{"compound": "vacancy-ordered double perovskite cesium tellurium bromide", "space_group": "Fm-3m, #225", "method": "rSCAN", "effective mass of electrons [m₀]": 0.45}
{"compound": "NiAs-type IrSn", "space_group": "P63/mmc, #194", "method": "LAK", "calculated energy gap [eV]": 0.00}